Simulation summary

At the GGA-PBEsol level, In4Ga2P3As3 (space group Cm, monoclinic) (-2.25% uniaxial strain parallel to [001]) shows an elastic strain energy of 3.791 meV atom⁻¹ and a longitudinal stress in uniaxial tension (+) or compression (−) of -2.152 GPa.

At the PBE+D3 level, 1T-SnSSe (+1.2% uniaxial strain parallel to [11-20]) shows an elastic strain energy of 1.021 meV atom⁻¹ and a longitudinal stress in uniaxial tension (+) or compression (−) of 1.103 GPa.

According to CHGNet 0.3.0 (machine-learned potential), ordered Mg0.75Cd0.25 (space group Pm-3m, cubic) (+2.4% strain along [001], no Poisson relaxation) has an elastic strain energy of 1.474 meV atom⁻¹ and a longitudinal stress in uniaxial tension (+) or compression (−) of 0.910 GPa.

At the PBE+D3(BJ)-ATM level, SnZrO3 (space group R3m, rhombohedral) ((0001) in-plane biaxial strain of -0.5%) shows an elastic strain energy of 0.603 meV atom⁻¹ and a mean in-plane stress (negative in compression) of -1.323 GPa.